layer of adsorbed CH3 on Si/Ti-terminated C54-phase TiSi2(131) (lattice parameters a < b < c), surface cell area 1.11 nm² by r²SCAN+rVV10//rev-vdW-DF2 (remark: not checked against measurements; the surface itself rearranges; at best metastable in rev-vdW-DF2; a forced packing, past saturation) → mean adsorption energy (per adsorbate, negative for favorable adsorption) at a surface density of 12.7 nm⁻² -1.33 eV
bare (0001)-oriented ruthenium surface, C atom (bonded to H, 2 C and Mg; one of 2 alike) of intact adsorbed MgCp2, coverage 0.99 × 10¹⁴ cm⁻² by RPBE ΔSCF on r²SCAN+rVV10 geometries (remark: its lab check passed, but had no case like this; partly dissociated, with a bond stretched by over 18%) → binding energy of the C 1s photoemission line (zero at the Fermi level, calibrated using one measured line) 284.38 eV
amorphous InGaZnO4 (a-InGaZnO4), O atom (bonded to 2 In and 1 Ga; 3.68 Å from the defect) at interstitial H (charge +1; as a hydroxyl; nearest metals Zn at 2.2 Å, In at 2.6 Å, Ga at 2.7 Å, In at 2.8 Å and Ga at 2.9 Å) by LAK on r²SCAN geometries (remark: such values missed their lab check; a learned potential made the glass) → ¹⁷O quadrupole coupling C_Q (eQV_zz/h) 4.19 MHz
a-SiO2 slab with 4.1 surface OH per nm², Mo(C6H6)2 adsorbed on a full inhibitor layer of (dimethylamino)trimethylsilane (bound by SiMe3(NMe2) + H* → SiC3H9* + C2H7N; 2.8 per nm²), less one molecule per cell,, 1.45 nm² supercell by ωB97M-V//r²SCAN+rVV10 (remark: not checked against measurements; a structure isn't fully relaxed; one patch of a glass that a learned potential made; the slab has a lower form) → adsorption energy of the intact molecule, negative when bound -0.80 eV
CH3CH2CH2CH3 adsorbate on the Al/Ni-terminated NiAl(110) facet by rev-vdW-DF2 → intramolecular C–C bond length of the adsorbed species 1.53 Å
H-terminated Si(100)-(2×1) (one H per dimer atom), N atom (in C3H8N; bonded to 2 C, and to Si of the surface) of the adsorbed product of the step Si-H* + Hf(NEtMe)4 → Si-NEtMe* + HfH(NEtMe)3, coverage 0.85 × 10¹⁴ cm⁻² by HSE06 ΔSCF on r²SCAN+rVV10 geometries (remark: the product may have lower forms) → N 1s BE (vs. E_vac of the adsorbate-free surface, one-point calibration to experiment) 402.68 eV
free-standing (001) slab of polar orthorhombic (Pca21) HfO2 with 6 cation layers, polar axis c, 1×2 cell, with 2 × (OH⁻ added on the positive face and H⁺ added on the negative face), doped with 1 N for O and 1 F for O per 52 Å² cell, dopants in the middle layers by PBEsol on r²SCAN+rVV10 geometries (remark: not checked against measurements; sensitive to the arrangement of H; its sign can depend on which middle layer the dopants took) → E_vac offset change vs. undoped film (P+ face minus P− face) -0.25 eV
wurtzite GaN, point defect Rh_Ga, net spin moment: 1 μB for charge +1, 2 μB for charge 0 by DD-r²SCAN + one-dimensional multiphonon theory with HSE06 coupling (remark: from an extrapolated curve; such values missed their lab check badly, and real capture can be far faster) → direct nonradiative multiphonon hole capture cross section at T = 300 K, initial charge state 0 2e-18 cm²